PBE+D3 predicts that gallium aluminum oxide (GaAlO3) [R3c, no. 161] (remark: doubtful: it includes the strain energy of another functional's geometry) has a formation energy from the elements of -2.46 eV atom⁻¹.
PET-OMat-S (machine-learned potential) predicts that Ta3Nb3AsP5 [Cm] has a transverse sound velocity vt of the polycrystalline aggregate of 3.473 km/s and a θD^el of 453.4 K.
rev-vdW-DF2 predicts that copper(II) oxide (CuO) [P4_2/mmc, no. 131] has a density of states within about 0.2 eV of the Fermi energy of 0.539 states/eV per atom and a Fermi velocity averaged over the Fermi surface of 3.067 10⁵ m/s.
PET-OMat-S+D3(BJ) (machine-learned potential) gives hafnium vanadium oxide (HfVO4) [P2_1, no. 4] a bulk modulus K of 183 GPa.